DFT results

| Crystal | Case | Method | Remark | Result |
|---|---|---|---|---|
| thermal atomic layer deposition of RhSi from cyclopentadienylrhodium dicarbonyl and then SiH2Cl2 on the silicon-terminated RhSi(011) surface (MnP structure, b < a < c) | doses: 10 Pa for 2 s then 100 Pa for 10 s, with 5 s purges | a mean-field microkinetic model on RPBE//rev-vdW-DF2 (worse than guessing on published processes) | this model missed its lab check; the model has no sink for the precursor's carbon, so any that stays limits growth; some by-products' volatility is assumed; no growth of RhSi, with solid C favoured; that may be false, as this functional puts deposition too far uphill; not yet steady | net Rh deposition per ALD cycle at 400 °C 0.087 atoms/nm²; net Si deposition per ALD cycle at 400 °C 0.088 atoms/nm² |
| thermal ALD of Rh on Rh(111) from Rh(acac)(cod), then Si2H6 | doses: 10 Pa for 2 s then 100 Pa for 10 s, with 5 s purges, acac: acetylacetonate, cod: 1,5-cyclooctadiene | a mean-field microkinetic model on rev-vdW-DF2 (worse than guessing on published processes) | this model missed its lab check; the model has no sink for the precursor's carbon, so any that stays limits growth; no growth of Rh, with solid Si favoured; that may be false, as this functional puts deposition too far uphill | net Rh deposition per ALD cycle at 300 °C 0.00 atoms/nm²; net Rh deposition per ALD cycle at 400 °C 0.00 atoms/nm² |